beta-trisilicon tetranitride, chromium at the silicon position (Cr_Si), charge -2, spin 2, about Cs symmetry, nucleus: Si with 4 N at 1.66 to 1.75 Å, 3.01 Å from the atom with the most spin, mean of 2 alike by HSE06 (remark: the isotropic part lacks core polarization) -> ²⁹Si A-tensor principal component of least magnitude -6.30 MHz, median-magnitude eigenvalue of A(²⁹Si) -6.59 MHz, ²⁹Si A-tensor eigenvalue of greatest magnitude -8.26 MHz
low quartz (silicon(IV) oxide), germanium-oxygen pair (Ge_Si–Oᵢ), charge +2, spin 1, about C1 symmetry, nucleus: Si with 4 O at 1.55 to 1.93 Å, 2.77 Å from the atom with the most spin by HSE06 (remark: the isotropic part lacks core polarization) -> ²⁹Si A-tensor principal component of least magnitude -5.43 MHz, median-magnitude eigenvalue of A(²⁹Si) -5.62 MHz, ²⁹Si A-tensor eigenvalue of greatest magnitude -13.4 MHz
diamond cubic Si [Fd-3m], interstitial Ir, charge 0, spin 1/2, about Cs symmetry, nucleus: Si with 1 Ir at 2.33 Å and 4 Si at 2.33 to 2.60 Å, with the most spin by HSE06 (remark: the isotropic part lacks core polarization) -> ²⁹Si A-tensor principal component of least magnitude -0.45 MHz, median-magnitude eigenvalue of A(²⁹Si) 0.53 MHz, ²⁹Si A-tensor eigenvalue of greatest magnitude -73.0 MHz
sinoite (disilicon dinitride oxide), phosphorus at the silicon position (P_Si), charge 0, spin 1/2, about C1 symmetry, nucleus: Si with 1 O at 1.65 Å and 3 N at 1.72 to 1.73 Å, 3.02 Å from the atom with the most spin by HSE06 (remark: this charge is never the stable one; the isotropic part lacks core polarization) -> ²⁹Si A-tensor principal component of least magnitude 4.21 MHz, median-magnitude eigenvalue of A(²⁹Si) 6.61 MHz, ²⁹Si A-tensor eigenvalue of greatest magnitude 7.55 MHz
zinc-blende SiGe [F-43m], vacancy of Si, an ordered alloy, charge -3, spin 1/2, about C2v symmetry, nucleus: Si with 4 Ge at 2.40 Å, 6.23 Å from the atom with the most spin, mean of 4 alike by HSE06 (remark: the isotropic part lacks core polarization) -> ²⁹Si A-tensor principal component of least magnitude -5.63 MHz, median-magnitude eigenvalue of A(²⁹Si) -5.93 MHz, ²⁹Si A-tensor eigenvalue of greatest magnitude -8.72 MHz
beta-carborundum, carbon interstitial (Cᵢ), 3C polytype, charge 0, spin 1, about D2d symmetry, nucleus: Si with 4 C at 1.88 to 1.90 Å, 3.05 Å from the atom with the most spin, mean of 4 alike by HSE06 (remark: the isotropic part lacks core polarization) -> ²⁹Si A-tensor principal component of least magnitude -3.58 MHz, median-magnitude eigenvalue of A(²⁹Si) -3.64 MHz, ²⁹Si A-tensor eigenvalue of greatest magnitude -4.78 MHz